First-principles data

Q: What does PET-OMat-S (machine-learned potential) give for the (112̄0) trigonal TaSi₂C₂Sn surface in P3m1 (t_film = 6.2 Å)?
A: The surface energy is 1.5 J/m².

Task: estimate the PBE+D3 result for the (100) orthorhombic Sr₂Ca₂Bi₂O surface in Imm2 (t_film = 9.6 Å).
Answer: ionization potential 2.4 eV

Task: estimate the r²SCAN result for LaNiBN in P4/nmm.
Answer: density of states within about 0.4 eV of the Fermi level 0.417 states/eV per atom

Task: estimate the GGA-PBE result for a neutral Hf-on-Ti antisite defect (Hf_Ti) (site 2 of 2) in trigonal HfTi₂NbN₄ in P3m1 (periodic cell with 32 atoms).
Answer: mean outward shift of the defect site's first shell of neighbours 0.038 Å and largest shift of a host atom 0.040 Å